Computed values

According to HSE06, CaMnBr5Cl (space group P1) (remark: doubtful: it includes the strain energy of another functional's geometry) has a formation energy referenced to the C2 phases of CaMnCl6 and CaMnBr6 of -1.704 meV atom⁻¹.